Computed values

We ran HSE06+rVV10 on r2SCAN+rVV10 geometries on a single Mo adatom on suspended graphene with one C vacancy, biaxially stretched by 2% (remark: not checked against measurements; leaving the opening costs more) and found that its out-of-plane migration barrier through the layer from the landing site is 3.70 eV.

We ran harmonic transition-state theory on r2SCAN+rVV10//rev-vdW-DF2 on surface decomposition of SiH3Br* to SiH2Br* + H* on the Si termination of Mo5Si3(110) (remark: the same calculation in rev-vdW-DF2 missed its lab check on barriers; the barrier may be too low, as DFT didn't follow the whole path; it probably has a faster way to split) and found that its log10 of the forward rate constant in s⁻¹ at 200 °C is 12.7, its log10 of the forward rate constant in s⁻¹ at 300 °C is 12.7, its log10 of the forward rate constant in s⁻¹ at 400 °C is 12.7, its base-10 logarithm of the per-site reverse rate constant in s⁻¹ at 300 °C and unit coverages is 6.2 and its reactive sticking coefficient at 300 °C (log10) is 0.0.